First-principles data

H2 on F-precovered Mo(110) (10.7 F/nm²), supercell area of 1.12 nm² by rev-vdW-DF2 (remark: an adsorbed state may be short-lived; the layer has a lower arrangement that the search missed) → shortest adsorbate-to-substrate H–Mo bond distance 1.95 angstrom, length of the H–H bond in the adsorbed state 0.84 angstrom